Simulation summary

crystal; symmetry; system; theory; remark; c-axis effective activation energy for diffusion mediated by Ca vacancies at 300 °C, E_f + Em [eV]; c-axis effective activation energy for diffusion mediated by Si vacancies at 300 °C, E_f + Em [eV]; total effective activation energy along c for diffusion by vacancy pairs (divacancies) at 300 °C, formation plus migration [eV]; apparent activation energy for diffusion parallel to c by the Ca interstitial mechanism at 300 °C, formation and migration energies combined [eV]
CaSi₂; R3̄m; 0.2 at% Ca above stoichiometry; r²SCAN + dilute-defect thermodynamics; "this method missed its lab check on diffusion in compounds; a lower path may exist"; 7.89; 5.46; 5.95; 5.53